Computed values

| crystal | space group | case | functional | surface energy per unit area [J/m^2] |
|---|---|---|---|---|
| UPdSb | No. 194 | (0001) surface plane, terminated by a half layer of U over PdSb | r²SCAN | 1.1 |
| Y₂Au₂In | No. 127 | (201) surface plane, terminated by Au over Y | r²SCAN | 1.0 |
| AsTe | No. 225 | (100) surface plane, terminated by AsTe over AsTe | r2SCAN+rVV10 | 0.4 |
| GaAl4P5 | Imm2 | (100) surface, ending in GaAl4P5 over GaAl4P5 | r²SCAN | 1.0 |
| YIrIn₅ | No. 123 | (100) surface plane, terminated by a half layer of In over YIrIn₂ | r²SCAN | 1.0 |
| CaCo₂F₆ | No. 162 | (101̄0) surface plane, terminated by a half layer of CaF₂ over CoF₂ | r2SCAN+U | 0.9 |
| Bi₆TeO₁₂ | No. 148 | (213̄4) surface plane, terminated by 2 O over 2 O and Bi₆TeO₄ | r²SCAN | 0.7 |
| ordered Ga₀.₂₅Al₁.₇₅O₃ | No. 148 | (101̄1) surface plane, terminated by 4 O over 4 Al | r²SCAN | 1.9 |
| ordered Ca₃As₁.₅P₀.₅ | No. 14 | (101̄) surface plane, terminated by 2 Ca over Ca | r2SCAN+rVV10 | 0.8 |
| hafnium disulfide | No. 166 | (0001) surface plane, terminated by S over Hf, S and S | r2SCAN+rVV10 | 0.2 |
| Cu₂CdSiTe₂S₂ | No. 5 | (001) surface plane, terminated by a half layer of Cd over Te | r²SCAN | 0.4 |
| TmNiGe | Pnma | (100) surface, ending in Tm over NiGe | r²SCAN | 1.7 |